DFT results

crystal, case, theory, remark, "Pd 3d5/2 binding energy (referenced to the Fermi level, calibrated to one measured line) [eV]", binding energy offset of the palladium 3d5/2 photoemission peak from the substrate's own peak [eV]
bare Pd(111) surface, "surface Pd atom (bonded to 9 Pd, and to Hf of the adsorbate; level with the adsorbate-free surface's top heavy atom; one of 3 alike) beside intact adsorbed HfCl4, areal coverage of 0.95 per square nanometer", PBEsol ΔSCF on r²SCAN+rVV10 geometries, "its lab check passed, but had no case like this", 335.20, 0.12